{"formula": "bare ruthenium(0001)", "case": "reaction Ru(dmbd)(CO)3 → Ru(dmbd)(CO)2* + CO* (Ru(dmbd)(CO)3 = tricarbonyl(2,3-dimethylbutadiene)ruthenium) at a full inhibitor layer of acetylacetone (enol) (bound by Hacac → C5H7O2* + ½ H2; 2.5 per nm²), less one molecule per cell,, 1.57 nm² surface unit cell, gas-phase pressure of 10 Pa", "xc": "transition-state theory on optB88-vdW//r²SCAN+rVV10", "remark": "not checked against measurements; a higher saddle may lie on the way; an upper limit; the rate leaves out the wait in a deeper state, so may be far too fast; with estimated vibrations", "log10 of the net rate per site in s⁻¹, ignoring competing reactions (150 °C)": 4.2, "log10 of the net rate per site in s⁻¹, ignoring competing reactions (250 °C)": 4.1, "log10 of the net rate per site in s⁻¹, ignoring competing reactions (350 °C)": 4.1}
{"formula": "In-Ga-Zn oxide (amorphous, 1:1:4 metal atomic ratio)", "case": "O atom (of a hydroxyl; neighbours Zn at 1.96 Å (which has 4 O), Zn at 2.01 Å (4 O), In at 2.36 Å (5 O); H at 0.980 Å; 0.98 Å from the defect) at interstitial H (charge +1; as a hydroxyl; nearest metals Zn at 2.3 Å, Zn at 2.4 Å, Zn at 2.5 Å, Zn at 2.6 Å and In at 2.7 Å)", "xc": "LAK with a full core hole on r²SCAN geometries", "remark": "such values missed their lab check; a learned potential made the glass", "shift of the onset of the O K-edge absorption (relative to the same atom without the defect) [eV]": 2.50, "shift of the centroid of the O K-edge absorption (relative to the same atom without the defect) [eV]": 0.90}
{"formula": "amorphous SiO2 with 4.1 OH per nm²", "case": "dimethylbis(methylcyclopentadienyl)hafnium adsorbed on a full inhibitor layer of (dimethylamino)trimethylsilane (bound by SiMe3(NMe2) + H* → SiC3H9* + C2H7N; 2.8 per nm²), less one molecule per cell,, 1.45 nm² cell", "xc": "transition-state theory on rev-vdW-DF2//r²SCAN+rVV10", "remark": "not checked against measurements; one patch of a glass that a learned potential made; the slab has a lower form; with estimated vibrations", "Arrhenius activation energy of molecular desorption (250 °C) [eV]": 0.68, "log10 of the rate constant of molecular desorption in s⁻¹ (150 °C)": 10.2, "log10 of the rate constant of molecular desorption in s⁻¹ (250 °C)": 11.8, "log10 of the rate constant of molecular desorption in s⁻¹ (350 °C)": 12.8}
{"formula": "argutite (GeO2)", "case": "substitutional N on the O site (NO), charge +2, spin 1/2, about C1 symmetry, nucleus: O with 3 Ge at 1.89 to 1.92 Å, 2.34 Å from the atom with the most spin", "xc": "hybrid DFT (HSE06)", "remark": "this charge is never the stable one", "principal ¹⁷O hyperfine value (smallest in size) [MHz]": 2.21, "principal ¹⁷O hyperfine value (middle in size) [MHz]": 3.75, "principal ¹⁷O hyperfine value (largest in size) [MHz]": -41.6, "core-polarization part of the isotropic ¹⁷O hyperfine coupling [MHz]": 12.0}